DFT results

## dehydrated a-SiO2 (strained, exposed Si sites, 1.4 free OH nm⁻²), surface O atom (bonded to Si, and to Si of the adsorbate; 0.8 Å below the adsorbate-free surface's top heavy atom) beside reacted Si2Cl6 (split into Cl5Si2 (on O) and Cl (on Si)), coverage 0.69 × 10¹⁴ cm⁻²
HSE06 ΔSCF on r2SCAN+rVV10 geometries results
remark: its lab check passed, but had no case like this; one small patch, and a learned potential made the glass; the surface is metastable, as it has a lower form; other products may be lower
core-level O 1s binding energy (from the vacuum level of the adsorbate-free surface, calibrated to one measured line): 538.12 eV
core-level O 1s binding-energy shift (relative to the substrate's own line): -0.04 eV